DFT results

amorphous SiO2 with 4.1 OH per nm², etch step (*O)2SiF2 + H2(g) → (*O)SiHF2 + *OH (H2 breaking the Si-O back bond; once the site has reacted with 1 HF), at the Si that starts bonded to F at 1.57, F at 1.58, O at 1.60 and O at 1.61 Å, whose 1.61 Å bond breaks, 1.45 nm² cell / HSE06-D3(BJ)//r2SCAN+rVV10 with a CCSD(T) cluster correction (remark: not checked against measurements; one patch of a glass that a learned potential made; one site of one small amorphous model; the surface is metastable, as it has a lower form) / adsorption energy before reaction (negative if bound): -0.05 eV / reaction energy (from the separated reactants to the product): 0.81 eV
H-covered Si(001)-2×1, strained by +3.0% in its plane, reaction SiCl2(g) + H* → SiHCl2* (insertion in a surface bond) at a surface Si atom, 2.51 nm² cell / ωB97M-V//r2SCAN+rVV10 with a CCSD(T) cluster correction (remark: not checked against measurements) / adsorption energy before reaction (negative if bound): -0.59 eV / reaction energy (from the separated reactants to the product): -1.98 eV